First-principles data

LaIrZn (space group P31m), Al atom occupying a Zn lattice site (Al$_{\mathrm{Zn}}$), 1 out of 9 | mBEEF (remark: doubtful: it includes the strain energy of another functional's geometry) | energy of substitution: -0.84 eV
InCoF6 (space group R-3), Pb substituting for In, 1 in 4 | DFT (PBEsol) | energy of substitution: 1.65 eV
α-tellurium(IV) oxide, Cd atom occupying a Te lattice site (Cd$_{\mathrm{Te}}$), 1 out of 16 | DFT (PBEsol) | energy of substitution: 2.18 eV
Ca5Ga2Al (space group Fmmm), In substituting for Ga, 1 in 8 | PET-MAD-S 1.6 (machine-learned potential) | energy of substitution: 0.11 eV
ordered Sn$_{0.25}$Ge$_{0.75}$Te (space group Pm), B atom occupying a Ge lattice site (B$_{\mathrm{Ge}}$) (site 2 of 3), 1 out of 12 | rVV10 | energy of substitution: 2.67 eV
Hf$_2$Zr$_2$Al$_2$C$_5$ (space group Cm), Fe atom occupying an Al lattice site (Fe$_{\mathrm{Al}}$) (4-fold site), 1 out of 6 | HSE06 hybrid DFT (remark: doubtful: it includes the strain energy of another functional's geometry) | energy of substitution: 2.98 eV
YScCu$_2$O$_2$Se$_2$ (space group P4mm), La atom occupying an Y lattice site (La$_{\mathrm{Y}}$), 1 out of 4 | r²SCAN+SOC | energy of substitution: 0.18 eV
In$_3$Ga$_3$Al$_2$As$_8$ (space group Cm), Er atom occupying an Al lattice site (Er$_{\mathrm{Al}}$) (site 1 of 2), 1 out of 6 | DFT (PBEsol) | energy of substitution: -0.32 eV
CuIrS2 (space group P21/m), Sn substituting for Ir, 1 in 8 | r²SCAN+D3(BJ)-ATM | energy of substitution: 0.45 eV
CuZr$_2$Sb$_3$ (space group P$\bar{4}$m2), As atom occupying a Sb lattice site (As$_{\mathrm{Sb}}$) (8-fold site), 1 out of 12 | DFT-LDA | energy of substitution: -0.21 eV
Ca3TlN (space group Pm-3m), Na substituting for Ca, 1 in 24 | DFT-LDA (remark: doubtful: it includes the strain energy of another functional's geometry) | energy of substitution: 1.49 eV
YSc2In3N6 (space group Pmmm), S substituting for N (next to 4 In and 2 Sc), 1 in 24 | r2SCAN meta-GGA | energy of substitution: 0.62 eV